Task: estimate the PET-OMAD-S (machine-learned potential) result for a neutral Zn vacancy in MgCd2ZnSe4 in Pm (32-atom cell, from the pure elements).
Answer: formation energy 3.20 eV

Q: What does DFT-HSE06 give for neutral antisite palladium on the germanium sublattice (site 1 of 3) in La₂Pd₃TiGe₄ in P4̄m2 (30 atoms per supercell, pure elements as reference) (remark: doubtful: it includes the strain energy of another functional's geometry)?
A: The formation energy is 0.33 eV.

Task: estimate the r2SCAN-L result for neutral nitrogen at an interstitial site in Zr₆FeGa₂ in P6̄2m (27 atoms per supercell, pure elements as reference) (remark: doubtful: it includes the strain energy of another functional's geometry).
Answer: formation energy -2.71 eV

Task: estimate the DFT-HSE06 result for a neutral yttrium vacancy in LaYAuZn in P4mm (32 atoms per supercell, pure elements as reference) (remark: doubtful: it includes the strain energy of another functional's geometry).
Answer: formation energy 1.57 eV

Q: What does TM give for neutral antisite manganese on the rubidium sublattice in Rb₂Mn₃Se₄ in Ibam (36 atoms per supercell, pure elements as reference) (remark: not the ground state; doubtful: it includes the strain energy of another functional's geometry)?
A: The formation energy is 2.53 eV.

Q: What does DFT-HSE06 give for neutral carbon at an interstitial site in Ti₃W₅ in C2/m (24-atom cell, Ti-rich growth conditions) (remark: doubtful: it includes the strain energy of another functional's geometry)?
A: The formation energy is -1.28 eV.

Q: What does r2SCAN+rVV10 give for a neutral sulfur vacancy (site 3 of 3) in Ge₈S₃Se₄Te in Pm (32 atoms per supercell, pure elements as reference)?
A: The formation energy is 2.59 eV.

Task: estimate the DFT-HSE06 result for a neutral S vacancy (site 1 of 6) in CdZn7S6Se2 in P1 (32-atom cell, from the pure elements) (remark: doubtful: it includes the strain energy of another functional's geometry).
Answer: formation energy 3.26 eV

Q: What does MACE-MPA-0 (machine-learned potential) give for neutral antisite zinc on the cadmium sublattice (site 1 of 3) in Cd₆ZnS₇ in I4̄m2 (28 atoms per supercell, pure elements as reference)?
A: The formation energy is -0.25 eV.

Q: What does DFT-HSE06 give for a neutral aluminum vacancy (next to 5 Al, 5 Cu and 2 Zr) in ZrCu₅Al₇ in C2 (26 atoms per supercell, pure elements as reference) (remark: doubtful: it includes the strain energy of another functional's geometry)?
A: The formation energy is 1.44 eV.

Q: What does DFT-PBEsol give for a neutral H interstitial in Mn2NiGe in P4/mmm (32-atom cell, from the pure elements)?
A: The formation energy is -0.52 eV.

Task: estimate the DFT-PBEsol result for neutral antisite sodium on the silver sublattice in K₂NaAg₃C₆N₆ in P3̄1m (36 atoms per supercell, pure elements as reference).
Answer: formation energy -1.25 eV

Task: estimate the DFT-HSE06 result for a neutral magnesium self-interstitial in Mg₃Zn₄S₅Se₂ in R3m (42 atoms per supercell, pure elements as reference) (remark: doubtful: it includes the strain energy of another functional's geometry).
Answer: formation energy 2.03 eV

Q: What does rev-vdW-DF2 give for a neutral magnesium self-interstitial in Mg₂Cd₃HgTe₆ in P4̄m2 (24 atoms per supercell, pure elements as reference) (remark: doubtful: it includes the strain energy of another functional's geometry)?
A: The formation energy is -0.21 eV.

Q: What does MS-PBEl give for neutral antisite calcium on the strontium sublattice in Sr₂CaMoN₄ in Pmn2₁ (32 atoms per supercell, pure elements as reference) (remark: doubtful: it includes the strain energy of another functional's geometry)?
A: The formation energy is -0.40 eV.

Task: estimate the DFT-r2SCAN result for a neutral zinc vacancy (site 5 of 5) in Hg₃Zn₅S₇Se in P3m1 (48 atoms per supercell, pure elements as reference).
Answer: formation energy 4.05 eV

Q: What does rVV10 give for neutral boron at an interstitial site in V-phase Sc₂AlSi₂ (30 atoms per supercell, pure elements as reference) (remark: doubtful: it includes the strain energy of another functional's geometry)?
A: The formation energy is 1.07 eV.

Task: estimate the MACE-MPA-0 (machine-learned potential) result for neutral hydrogen at an interstitial site in In₅As₃Sb₂ in C2/m (30 atoms per supercell, pure elements as reference).
Answer: formation energy 0.35 eV

Task: estimate the DFT-HSE06 result for neutral antisite niobium on the tungsten sublattice in Ta₂NbWC₂ in P3m1 (24 atoms per supercell, pure elements as reference) (remark: doubtful: it includes the strain energy of another functional's geometry).
Answer: formation energy -1.03 eV

Task: estimate the AM05 result for a neutral aluminum vacancy (site 2 of 2) in Zn₃Al₂Te₆ in R3 (33 atoms per supercell, pure elements as reference) (remark: doubtful: it includes the strain energy of another functional's geometry).
Answer: formation energy 3.04 eV

Q: What does DFT-PBEsol give for neutral antisite titanium on the niobium sublattice (site 1 of 2) in HfNb₂TiO₈ in Pmm2 (24 atoms per supercell, pure elements as reference)?
A: The formation energy is -1.80 eV.

Q: What does HSE06+D3(BJ) give for a neutral tungsten vacancy (site 3 of 3) in W₃VS₇Se in P3m1 (36 atoms per supercell, pure elements as reference) (remark: doubtful: it includes the strain energy of another functional's geometry)?
A: The formation energy is 6.57 eV.

Task: estimate the DFT (LDA) result for neutral antisite selenium on the bismuth sublattice in Po₂Bi₂Se in R3̄m (35 atoms per supercell, pure elements as reference) (remark: doubtful: it includes the strain energy of another functional's geometry).
Answer: formation energy 1.29 eV

Q: What does PET-OMAD-S (machine-learned potential) give for neutral helium at an interstitial site in LaSnBi₂ in P4/mmm (32 atoms per supercell, pure elements as reference)?
A: The formation energy is 1.06 eV.